DFT results

Formula	Symmetry	Theory	Remark	Result
orthorhombic Y2In3Sn	Pmm2	r²SCAN	metallic, and in good metals electrons carry most of the heat	bulk over shear modulus 3.35; longitudinal sound speed 3.53 km/s; transverse sound speed 1.63 km/s; mean sound speed 1.84 km/s; Debye temperature 186 K; minimum lattice thermal conductivity 0.44 W/(m K)
tetragonal Cu2ZnHfS4	I-42m	r²SCAN	-	energy above hull 69 meV/atom; cohesive energy 4.38 eV/atom; density 5.26 g/cm³; formation energy with spin-orbit coupling -0.944 eV/atom
Mg3Ag6Ga2	C2/m	r²SCAN	-	permittivity at 633 nm (ε1) -17; permittivity at 633 nm (ε2) 22
Mg5MnS6	C2/m	r2SCAN shifted to the HSE06 gap	-	refractive index at long wavelengths 2.27; electronic permittivity 5.17; refractive index at 589 nm 2.35; birefringence at long wavelengths 0.003; birefringence at 589 nm 0.005; Abbe number 23